Calculations on a (100) film of SnO2 (about 11 Å thick) with DFT-r2SCAN yield an E_vac − E_CBM of 6.42 eV. With DFT-PBE, we obtain for the (110) surface of zinc-blende InSb (F-43m) (4.7 Å film) a VBM depth below vacuum of 4.80 eV. When it is measured, the ionisation energy is 4.77 eV (single crystal, (110) face, 300 K, p-type, 5e14 cm-3, photoelectric emission). With DFT-PBEsol, we obtain for a Ge substitutional on Al in zinc-blende AlP (F-43m, no. 216) (1/16 substitution) a substitution energy E_sub of 1.88 eV. Calculations on a (110)-oriented surface of W₂Mo₅ (C2/m, no. 12) (film thickness 4.3 Å) with DFT-PBE yield an E_surf of 3.00 J/m².